1. strontium palladium nitride (Sr8PdN4) (R-3m, no. 166): r2SCAN+rVV10 net spin moment 0.00 μB per atom
2. barium strontium oxide (BaSr3O4) (Cmmm, no. 65): r2SCAN net spin moment 0.00 μB per atom
3. Na3RhF6 (Fm-3m): r2SCAN+rVV10 net spin moment 0.00 μB per atom
4. Mn5Fe5Si6 (Amm2): r2SCAN net spin moment 1.52 μB per atom